Relaxed structures from a DFT study of Ga on Si's site at the C core of the 30° Shockley partial in SiC (F-43m)

They can include metastable forms and reference structures, such as a clean host or a free molecule. Learned potentials proposed many of the starting structures, and made any amorphous part.

The defect in the dipole's cell (C288GaSi287, charge -1), relaxed in r2SCAN:
576
Lattice="16.4965 -15.1155 0.7512 15.6266 15.1155 -0.6638 0 0 12.3218" pbc="T T T"
C 9.608 7.237 -0.276
Si 20.34 5.347 -0.167
C 20.321 7.224 -0.172
Si 11.404 7.854 -0.19
Si 22.092 7.861 -0.228
C 11.424 9.75 -0.169
C 16.853 2.197 -0.055
Si 13.264 2.82 -0.092
Si 18.615 2.83 -0.08
C 13.223 4.71 -0.143
C 18.572 4.713 -0.124
Si 15.001 5.335 -0.122
C 14.987 7.223 -0.133
Si 16.766 7.85 -0.128
C 16.77 9.736 -0.104
Si 13.22 10.371 -0.108
Si 18.549 10.362 -0.122
C 18.567 12.246 -0.072
Si 11.659 0.289 0.033
Si 16.934 0.311 0.032
C 13.268 12.262 -0.038
Si 15.068 12.898 -0.019
C 13.501 -2.837 0.169
Si 9.991 -2.241 0.223
Si 20.632 -2.187 0.179
C 22.519 -5.329 0.317
C 24.322 -2.758 0.333
Si 8.254 -4.811 0.367
Si 24.315 -4.68 0.386
C 8.276 -2.997 0.358
C 6.462 -5.394 0.454
Si 4.708 -2.231 0.551
C 4.712 -0.334 0.646
Si 26.15 -2.173 0.652
Si 3.037 0.321 0.738
C 31.681 -0.322 0.843
Si 29.929 0.317 0.896
C 3.231 2.213 0.911
C 26.303 -0.285 0.954
Si 5.06 2.818 0.972
Si 26.523 2.895 1.137
C 5.096 4.716 1.056
C 7.303 -0.535 1.238
C 26.545 4.765 1.169
Si 6.904 5.325 1.186
Si 8.708 7.875 1.239
C 8.766 2.259 1.286
C 24.752 2.348 1.257
C 10.533 4.718 1.325
Si 22.994 5.389 1.287
C 22.983 7.254 1.296
Si 10.543 2.816 1.373
Si 21.271 2.846 1.401
C 15.902 4.709 1.426
C 21.235 4.728 1.365
Si 12.312 5.338 1.38
Si 17.675 5.338 1.416
C 12.307 7.231 1.364
C 17.656 7.221 1.407
Si 19.431 7.849 1.379
Si 14.093 7.853 1.405
C 14.107 9.743 1.432
C 19.427 9.726 1.399
Si 15.893 10.37 1.447
C 23.088 -0.308 1.491
C 14.179 2.194 1.472
C 19.516 2.205 1.465
Si 15.947 2.823 1.473
C 15.933 12.26 1.509
Si 17.722 12.895 1.496
C 12.522 -0.326 1.625
C 17.846 -0.318 1.584
Ga 9.021 0.277 1.629
Si 14.271 0.307 1.584
Si 19.6 0.321 1.551
Si 24.728 0.529 1.592
C 14.401 -12.903 1.692
Si 16.185 -12.273 1.671
C 16.231 -10.382 1.731
Si 18.018 -9.755 1.742
Si 16.219 -4.719 1.739
C 16.174 -2.834 1.69
Si 12.603 -2.207 1.709
Si 17.941 -2.202 1.685
Si 12.691 -9.737 1.78
C 12.691 -7.858 1.798
C 18.032 -7.864 1.765
Si 14.465 -7.231 1.766
Si 19.82 -7.238 1.8
C 14.447 -5.348 1.754
C 19.811 -5.345 1.781
Si 10.886 -4.728 1.818
Si 21.598 -4.71 1.829
C 10.853 -2.852 1.786
C 21.557 -2.821 1.764
Si 7.354 -2.293 1.834
Si 23.334 -2.157 1.785
C 23.413 -7.877 1.917
Si 9.136 -7.245 1.897
C 9.124 -5.381 1.91
C 25.22 -5.327 1.963
Si 5.573 -4.765 2.01
C 5.582 -2.905 2.041
Si 27.026 -4.726 2.111
Si 5.797 0.265 2.094
C 27.066 -2.832 2.187
Si 28.884 -2.216 2.262
C 2.186 -0.326 2.276
Si 0.442 0.315 2.327
C 29.03 -0.322 2.415
Si 27.297 0.324 2.504
C 5.983 2.154 2.501
C 27.378 2.224 2.646
Si 25.661 5.386 2.732
Si 7.817 2.756 2.761
Si 23.89 2.949 2.825
C 7.804 4.684 2.771
C 23.877 4.8 2.815
Si 9.604 5.322 2.836
C 9.607 7.234 2.807
C 22.164 2.225 2.941
C 13.219 4.706 2.937
Si 20.342 5.35 2.913
C 14.987 7.223 2.948
C 20.323 7.229 2.908
Si 11.403 7.855 2.89
Si 22.095 7.869 2.852
C 11.42 9.753 2.913
Si 22.223 0.333 3.041
C 11.476 2.181 2.962
C 16.856 2.197 3.024
Si 13.255 2.814 2.988
Si 18.617 2.831 3
C 18.574 4.715 2.955
Si 14.999 5.333 2.959
Si 16.768 7.851 2.952
C 16.777 9.74 2.976
Si 13.216 10.371 2.974
Si 18.559 10.367 2.957
C 13.259 12.264 3.046
C 18.599 12.258 3.008
C 15.194 -0.321 3.129
C 20.487 -0.309 3.119
Si 16.943 0.311 3.11
Si 15.058 12.897 3.064
C 17.057 -12.904 3.201
Si 18.856 -12.275 3.211
C 13.512 -2.842 3.248
C 18.855 -2.832 3.25
Si 15.269 -2.205 3.218
Si 11.58 0.291 3.153
Si 13.529 -12.266 3.252
C 13.567 -10.377 3.303
C 18.904 -10.383 3.283
Si 20.703 -9.763 3.337
Si 15.347 -9.749 3.28
C 15.355 -7.862 3.302
Si 17.136 -7.234 3.302
C 11.786 -5.36 3.343
C 17.121 -5.347 3.288
Si 13.551 -4.722 3.295
Si 18.901 -4.719 3.304
Si 9.954 -2.223 3.34
Si 20.628 -2.193 3.264
C 9.854 -0.384 3.335
C 10.032 -7.867 3.41
C 20.721 -7.863 3.354
Si 11.802 -7.234 3.35
Si 22.516 -7.236 3.431
C 22.521 -5.326 3.398
C 24.331 -2.748 3.41
C 6.456 -5.376 3.535
Si 8.218 -4.729 3.453
Si 24.318 -4.676 3.466
C 8.18 -2.819 3.452
Si 4.771 -2.245 3.621
Si 26.179 -2.185 3.73
C 4.946 -0.351 3.709
Si 3.151 0.302 3.804
C 31.653 -0.323 3.93
C 26.42 -0.317 4.046
Si 29.907 0.317 3.987
Si 24.774 0.527 3.956
C 3.259 2.198 3.986
Si 5.077 2.807 4.041
C 5.102 4.71 4.13
Si 26.538 2.902 4.222
C 24.781 2.342 4.342
C 26.551 4.77 4.251
Si 6.904 5.325 4.266
Si 8.707 7.874 4.319
C 8.752 2.123 4.411
C 10.515 4.693 4.409
C 21.234 4.729 4.445
Si 22.992 5.392 4.374
C 12.301 7.222 4.443
C 22.982 7.256 4.376
C 14.183 2.194 4.549
C 19.512 2.206 4.545
Si 10.547 2.79 4.465
Si 21.267 2.848 4.484
C 15.904 4.71 4.506
Si 12.307 5.326 4.46
Si 17.676 5.339 4.496
C 17.657 7.222 4.488
Si 14.09 7.848 4.484
Si 19.432 7.849 4.46
C 14.106 9.74 4.51
C 19.429 9.728 4.483
Si 15.893 10.368 4.526
C 23.197 -0.272 4.596
Si 19.589 0.321 4.641
Si 15.95 2.824 4.551
C 15.935 12.259 4.583
Si 17.724 12.896 4.567
C 12.553 -0.331 4.682
C 17.839 -0.318 4.669
Si 14.29 0.306 4.651
C 14.394 -12.903 4.774
Si 16.18 -12.271 4.752
C 16.228 -10.381 4.811
Si 18.016 -9.752 4.822
C 18.032 -7.861 4.845
Si 14.466 -7.231 4.848
C 14.447 -5.348 4.837
Si 16.219 -4.719 4.821
C 16.173 -2.835 4.772
C 21.574 -2.807 4.844
Si 12.612 -2.214 4.781
Si 17.939 -2.202 4.767
Si 8.953 0.251 4.844
Si 12.694 -9.735 4.861
C 12.693 -7.857 4.88
Si 19.821 -7.235 4.881
C 19.815 -5.34 4.862
Si 10.893 -4.744 4.891
Si 21.604 -4.703 4.909
C 10.866 -2.878 4.854
Si 23.363 -2.139 4.872
C 23.413 -7.878 4.999
Si 9.136 -7.248 4.959
C 9.126 -5.385 4.956
C 25.218 -5.327 5.045
Si 5.575 -4.767 5.101
Si 7.343 -2.295 5.102
Si 27.023 -4.727 5.197
C 5.579 -2.901 5.151
C 27.06 -2.833 5.281
C 2.201 -0.324 5.319
Si 28.877 -2.21 5.351
Si 0.451 0.315 5.382
Si 5.727 0.288 5.362
C 29.005 -0.316 5.518
Si 27.25 0.336 5.604
C 5.955 2.178 5.6
C 7.346 -0.49 5.689
C 27.377 2.229 5.732
C 7.805 4.674 5.846
Si 25.656 5.388 5.812
Si 7.8 2.755 5.864
Si 23.896 2.907 5.894
C 23.88 4.778 5.89
Si 9.603 5.319 5.919
C 9.607 7.23 5.887
Si 22.093 7.861 5.934
C 11.499 2.183 6.044
C 22.161 2.226 6.016
C 13.222 4.709 6.018
C 18.572 4.714 6.037
Si 15.001 5.335 6.038
Si 20.34 5.347 5.994
C 14.986 7.223 6.028
C 20.322 7.225 5.989
Si 16.766 7.85 6.032
Si 11.403 7.851 5.971
C 11.423 9.748 5.992
Si 18.55 10.363 6.038
Si 22.258 0.344 6.103
C 16.855 2.197 6.106
Si 13.27 2.821 6.068
Si 18.616 2.831 6.081
C 16.771 9.736 6.057
Si 13.219 10.369 6.053
C 18.569 12.247 6.089
C 13.268 12.261 6.123
Si 15.068 12.897 6.142
C 15.184 -0.321 6.216
C 20.504 -0.303 6.182
Si 11.672 0.294 6.209
Si 16.939 0.311 6.194
C 17.062 -12.905 6.274
Si 13.528 -12.267 6.336
Si 18.861 -12.277 6.285
C 13.507 -2.84 6.332
C 18.859 -2.83 6.328
Si 15.267 -2.205 6.3
Si 20.632 -2.186 6.34
C 9.982 -0.367 6.308
C 13.568 -10.378 6.385
C 18.906 -10.384 6.357
Si 15.347 -9.75 6.362
Si 20.704 -9.768 6.413
C 15.356 -7.863 6.383
C 20.721 -7.867 6.434
Si 11.8 -7.235 6.433
Si 17.136 -7.234 6.382
C 11.781 -5.36 6.428
C 17.123 -5.347 6.368
Si 13.549 -4.722 6.378
Si 18.903 -4.717 6.384
Si 9.995 -2.255 6.4
C 10.024 -7.855 6.491
Si 22.515 -7.238 6.511
C 22.518 -5.329 6.479
Si 8.255 -4.814 6.529
Si 24.314 -4.68 6.548
C 8.275 -2.995 6.525
C 24.321 -2.759 6.494
C 6.464 -5.392 6.615
Si 4.709 -2.233 6.708
Si 26.149 -2.174 6.813
C 4.736 -0.337 6.815
Si 3.05 0.318 6.902
C 31.682 -0.322 7.003
C 26.303 -0.286 7.115
Si 29.929 0.317 7.057
C 3.236 2.211 7.073
Si 5.061 2.819 7.133
C 5.097 4.715 7.217
Si 26.523 2.894 7.297
C 26.545 4.764 7.33
Si 6.904 5.317 7.349
C 7.368 -0.503 7.425
C 24.752 2.347 7.417
Si 22.995 5.389 7.448
Si 8.707 7.872 7.4
C 8.783 2.144 7.477
Si 10.564 2.804 7.544
C 10.524 4.701 7.487
C 21.236 4.729 7.526
Si 12.311 5.331 7.541
C 12.303 7.224 7.525
C 22.984 7.255 7.457
Si 19.433 7.851 7.54
C 14.182 2.194 7.633
C 19.517 2.206 7.626
Si 15.95 2.824 7.634
Si 21.271 2.847 7.562
C 15.903 4.71 7.587
Si 17.676 5.339 7.577
C 17.658 7.223 7.568
Si 14.091 7.85 7.566
C 14.105 9.741 7.593
C 19.431 9.731 7.56
Si 15.892 10.369 7.608
C 17.851 -0.318 7.745
C 23.088 -0.308 7.652
Si 9.004 0.265 7.745
Si 14.283 0.307 7.747
Si 19.602 0.321 7.712
C 15.933 12.259 7.669
Si 17.721 12.895 7.657
Si 16.185 -12.273 7.832
Si 17.944 -2.202 7.846
C 12.532 -0.328 7.786
Si 24.728 0.529 7.753
C 14.401 -12.903 7.853
C 16.23 -10.382 7.891
Si 18.018 -9.755 7.902
Si 12.691 -9.739 7.94
C 18.031 -7.864 7.926
Si 14.466 -7.233 7.927
C 14.449 -5.351 7.916
C 19.811 -5.345 7.942
Si 16.221 -4.72 7.9
C 10.86 -2.859 7.949
C 16.177 -2.835 7.851
C 21.556 -2.82 7.925
Si 12.612 -2.212 7.872
Si 23.334 -2.157 7.946
C 12.693 -7.862 7.959
Si 19.819 -7.238 7.961
Si 10.891 -4.737 7.981
Si 21.597 -4.709 7.99
Si 7.362 -2.303 8.005
C 23.414 -7.883 8.078
Si 9.137 -7.247 8.058
C 9.126 -5.382 8.072
C 25.219 -5.329 8.124
Si 5.578 -4.762 8.171
C 5.589 -2.892 8.199
Si 27.025 -4.727 8.272
C 27.065 -2.833 8.348
Si 5.797 0.273 8.274
Si 28.884 -2.217 8.423
C 2.187 -0.326 8.435
Si 0.442 0.315 8.486
C 29.029 -0.323 8.575
Si 27.297 0.323 8.664
C 5.987 2.155 8.664
C 27.378 2.224 8.806
Si 7.819 2.741 8.945
C 7.811 4.667 8.925
Si 25.661 5.385 8.893
Si 23.89 2.948 8.986
C 23.877 4.799 8.976
Si 9.605 5.318 9.001
C 9.607 7.229 8.967
Si 22.095 7.869 9.014
C 11.482 2.182 9.127
C 22.164 2.225 9.102
C 13.219 4.706 9.099
C 18.574 4.716 9.116
Si 15 5.334 9.12
Si 20.342 5.35 9.074
C 14.987 7.223 9.108
C 20.324 7.23 9.069
Si 11.402 7.853 9.052
Si 16.768 7.851 9.113
C 16.777 9.74 9.137
C 11.42 9.751 9.073
Si 13.216 10.37 9.135
Si 18.559 10.368 9.119
Si 22.224 0.333 9.202
C 16.858 2.198 9.185
Si 13.263 2.815 9.152
Si 18.618 2.832 9.161
C 13.259 12.263 9.207
C 18.599 12.258 9.168
Si 15.057 12.897 9.224
C 15.201 -0.321 9.289
C 20.488 -0.309 9.281
Si 11.584 0.297 9.299
Si 16.948 0.312 9.271
C 17.058 -12.904 9.361
Si 13.529 -12.267 9.413
Si 18.857 -12.276 9.372
C 18.904 -10.383 9.443
Si 15.347 -9.75 9.442
C 17.121 -5.347 9.45
C 13.517 -2.844 9.408
C 18.855 -2.831 9.411
Si 15.273 -2.206 9.379
Si 20.629 -2.192 9.426
C 9.788 -0.343 9.376
C 13.567 -10.378 9.465
Si 20.702 -9.763 9.498
C 15.355 -7.862 9.464
C 20.72 -7.863 9.514
Si 11.804 -7.238 9.511
Si 17.136 -7.234 9.463
C 11.79 -5.366 9.502
Si 13.554 -4.725 9.456
Si 18.901 -4.719 9.465
Si 9.947 -2.219 9.482
C 10.033 -7.868 9.571
Si 22.515 -7.236 9.59
C 22.52 -5.325 9.557
Si 8.22 -4.733 9.616
Si 24.317 -4.676 9.626
C 8.181 -2.821 9.615
C 24.331 -2.748 9.57
C 6.456 -5.374 9.696
Si 4.769 -2.241 9.786
Si 26.179 -2.185 9.891
C 4.939 -0.347 9.87
Si 3.145 0.303 9.965
C 31.651 -0.323 10.088
Si 29.905 0.317 10.147
Si 24.774 0.527 10.117
C 3.258 2.2 10.146
C 26.42 -0.318 10.207
Si 5.075 2.81 10.209
C 5.102 4.713 10.288
Si 26.538 2.902 10.383
C 26.551 4.77 10.412
Si 6.905 5.326 10.423
C 24.781 2.342 10.503
Si 22.992 5.392 10.534
C 22.982 7.256 10.536
Si 8.707 7.875 10.479
C 8.748 2.128 10.575
Si 10.547 2.79 10.634
Si 21.267 2.847 10.645
C 10.516 4.693 10.57
C 21.234 4.729 10.606
Si 12.308 5.326 10.623
C 12.302 7.222 10.605
C 17.657 7.222 10.648
Si 14.091 7.848 10.646
Si 19.431 7.849 10.621
C 19.427 9.727 10.644
C 14.184 2.195 10.711
C 19.512 2.206 10.707
Si 15.951 2.824 10.713
C 15.904 4.71 10.667
Si 17.677 5.339 10.657
C 14.106 9.74 10.671
Si 15.893 10.368 10.687
C 15.934 12.258 10.743
Si 17.722 12.896 10.729
C 12.55 -0.329 10.822
C 17.839 -0.318 10.831
C 23.198 -0.272 10.757
Si 14.288 0.307 10.803
Si 19.589 0.321 10.802
C 14.393 -12.903 10.934
Si 16.179 -12.271 10.913
C 16.173 -2.835 10.934
Si 12.609 -2.213 10.935
Si 17.939 -2.202 10.929
C 16.228 -10.38 10.972
Si 18.016 -9.751 10.983
Si 12.694 -9.735 11.023
C 12.693 -7.857 11.042
C 18.032 -7.86 11.006
Si 14.466 -7.23 11.01
Si 19.821 -7.234 11.041
C 14.447 -5.348 10.999
C 19.815 -5.34 11.022
Si 10.892 -4.741 11.043
Si 16.219 -4.719 10.983
C 10.863 -2.875 10.993
C 21.574 -2.807 11.005
Si 23.363 -2.139 11.033
Si 8.934 0.251 11
Si 9.136 -7.249 11.119
C 9.127 -5.387 11.116
Si 21.604 -4.702 11.07
C 23.413 -7.877 11.153
C 25.218 -5.327 11.204
Si 5.573 -4.767 11.264
C 5.574 -2.903 11.312
Si 7.335 -2.293 11.267
Si 27.024 -4.727 11.358
C 27.06 -2.833 11.442
Si 28.877 -2.21 11.512
C 2.192 -0.323 11.476
Si 0.446 0.315 11.541
Si 5.718 0.291 11.526
C 29.005 -0.316 11.679
C 7.325 -0.498 11.845
Si 27.25 0.336 11.765
C 5.954 2.183 11.76
C 27.377 2.229 11.893
Si 7.806 2.778 12.035
C 7.8 4.696 11.995
Si 25.656 5.389 11.973
Si 23.896 2.907 12.055
C 23.88 4.778 12.051
Si 9.603 5.327 12.082
C 11.497 2.184 12.204
C 22.161 2.226 12.177
C 20.504 -0.303 12.344
Si 22.258 0.344 12.265
C 17.059 -12.904 12.434
Si 18.859 -12.275 12.446
C 10.007 -0.399 12.364
C 15.176 -0.32 12.374
Si 13.528 -12.267 12.497
C 13.568 -10.378 12.546
C 18.905 -10.383 12.517
Si 15.347 -9.75 12.523
C 15.356 -7.862 12.544
Si 17.137 -7.234 12.544
C 17.123 -5.347 12.53
Si 13.545 -4.719 12.538
Si 18.903 -4.717 12.545
C 18.858 -2.83 12.489
Si 15.262 -2.204 12.46
Si 20.705 -9.767 12.574
C 20.721 -7.866 12.594
Si 11.798 -7.23 12.593
C 11.778 -5.354 12.586
C 10.024 -7.855 12.652
Si 22.516 -7.238 12.67
